In₃Al₄N₇ in Imm2, No. 44, C_N defect (next to 3 Al and 1 In), 1 in 14 by GGA-PBEsol (remark: doubtful: the moment doesn't fit the electron count, so bands are partly filled on this k-mesh) -> calculated largest spacing between adjacent energy levels near the Fermi level 0.803 eV, calculated energy gap between occupied and unoccupied states 0.000 eV